1. triclinic InGa$_2$NPAs (space group P1, triclinic): r²SCAN average distance between each In atom and its closest neighbour 2.181 angstrom
2. In4NP3 (space group Cm): r²SCAN average distance between each In atom and its closest neighbour 2.298 angstrom